{"compound": "β-Si3N4(0001) (6.0 NH2/nm², 6.0 NH/nm²)", "system": "N atom (in AlClH2N; bonded to 2 H and Al; accepting an H bond from N, donating an H bond to N) of the adsorbed product of the step N-AlMeCl* + NH3 → N-AlCl(NH2)* + CH4 (earlier: AlMe2Cl monomer binds at N-H and loses Me as CH4), surface concentration Γ = 0.67 nm⁻²", "method": "HSE06 ΔSCF on r2SCAN+rVV10 geometries", "remark": "its lab check passed, but had no case like this; the product may have lower forms", "EB(N 1s) (adsorbate-free surface E_vac = 0, calibrated to one experimental line) [eV]": 400.96, "ΔBE(N 1s) vs. the substrate peak [eV]": 0.52}
{"compound": "low-cristobalite SiO2 (101) facet terminated by single silanols at 4.9/nm²", "system": "N atom (in C6H19AlHfN3O2; bonded to 2 C and Hf; one of 3 alike) of the adsorbed product of the step Al-O-H* + Hf(NMe2)4 → Al-O-Hf(NMe2)3* + HNMe2 (earlier: AlMe3 monomer binds at O-H and loses Me as CH4, then H2O replaces the grafted group's Me with OH, releasing CH4 (twice)), surface concentration Γ = 0.61 nm⁻²", "method": "r2SCAN ΔSCF on r2SCAN+rVV10 geometries", "remark": "its lab check passed, but had no case like this; the product may have lower forms", "EB(N 1s) (adsorbate-free surface E_vac = 0, calibrated to one experimental line) [eV]": 403.34}